Calculated properties

At the RPBE//r²SCAN+rVV10 level, the reaction AlCl3(g) → AlCl2* + Cl* (dissociative adsorption; the two halves go to the two atoms of one dimer) at whichever two nearby dimer atoms give the lowest path (bare Ge and bare Ge) on clean Ge(001)-2x1 (surface cell area 2.56 nm²) (remark: r2SCAN+rVV10 missed its lab check on barriers; the saddle may be that of another motion) shows an activation barrier (from the adsorbed state) of 0.44 eV, a transition-state energy (relative to the separated reactants) of -0.43 eV, a reverse barrier of -0.11 eV and an overall barrier (largest rise from any state to a later one) of 0.56 eV. According to RPBE//r²SCAN+rVV10, the reaction O-GaMe2* + OH → O-GaMe(CH2)* + H2O (hydrogen abstraction by a radical; following O-H* + GaMe3 → O-GaMe2* + CH4; the grafted Ga is bonded to one O and one OH of the surface) on OH-terminated α-cristobalite SiO<sub>2</sub>(101) with 4.9 OH nm⁻² as single silanols (1.63 nm² surface cell) (remark: not checked against measurements; a lower path may exist; depends by tenths of an eV on whether the radical is hydrogen-bonded; depends on whether the radical takes a hydrogen bond; the saddle may be that of another motion) has an activation barrier (from the adsorbed state) of 0.20 eV, a transition-state energy (relative to the separated reactants) of -0.09 eV and a reverse barrier (from the adsorbed products) of 0.61 eV.